With ωB97M-V//ωB97X-D3(BJ), we obtain for the reaction GeF4(NH3)(g) + e⁻ → GeF4⁻(g) + NH3⁺(g) + e⁻ (remark: not checked against measurements) a thermodynamic threshold energy at 0 K of 9.34 eV.
Calculations on the gas-phase ion-pair formation e⁻ + Si(CH2tBu)(OMe)3 → Si(CH2tBu)(OMe)2⁺ + OCH3⁻ + e⁻ with r2SCAN-D4//ωB97X-D3(BJ) (remark: not checked against measurements) yield a thermodynamic threshold energy at 0 K of 9.25 eV.
With r2SCAN-D4//ωB97X-D3(BJ), we obtain for the reaction Ir(SiH3)(CO)3(g) + e⁻ → Ir(SiH3)(CO)2⁻(g) + CO⁺(g) + e⁻ (remark: not checked against measurements) a thermodynamic threshold energy at 0 K of 13.70 eV.
Calculations on the gas-phase dissociative electron attachment e⁻ + SbH2Ph → SbHPh + H⁻ with PBE0-D3(BJ)//ωB97X-D3(BJ) (remark: not checked against measurements) yield a thermodynamic threshold energy at 0 K of 2.03 eV.